a shorted capacitor of tetragonal (P4mm) PbZr0.5Ti0.5O3 (001) between Al(001) electrodes, 16 cation planes thick, ending in (Zr,Ti)O2 below and PbO above, ordered alloy, fcc Al strained to fit the film, abrupt single-domain model by PBEsol with a finer k-mesh on r²SCAN+rVV10 geometries (remark: not checked against measurements; an electrode reconstructed) → energy asymmetry between the polar states, E(P$_{up}$) − E(P$_{down}$) -0.92 J m⁻²
short-circuited RuO$_2$(100)/Hf$_{0.5}$Zr$_{0.5}$O$_2$(001)/RuO$_2$(100) capacitor with a polar Pca2_1 film and O-terminated electrodes, 8 cation planes thick, ordered alloy, rutile RuO2 strained to fit the film, abrupt single-domain model, polarization counted from cubic fluorite, with 1 O removed for each outermost cation at its top interface by PBEsol on r²SCAN+rVV10 geometries (remark: not checked against measurements; an electrode reconstructed; an energy is sensitive to spin) → energy asymmetry between the polar states, E(P$_{up}$) − E(P$_{down}$) 0.27 J m⁻²
(111)-oriented polar orthorhombic Hf$_{0.5}$Zr$_{0.5}$O$_2$ (space group Pca2_1) between short-circuited (0001)-oriented ruthenium electrodes, 6 cation planes thick, ordered alloy, hcp Ru strained to fit the film, abrupt single-domain model, polarization counted from cubic fluorite, with V in place of all the outermost cations and 1/2 O added for each outermost cation at its top interface by r²SCAN+rVV10 (remark: not checked against measurements) → energy asymmetry between the polar states, E(P$_{up}$) − E(P$_{down}$) -0.49 J m⁻², bias V$_{TE}$ on the top electrode for degenerate ±P states (linear approximation) 0.65 V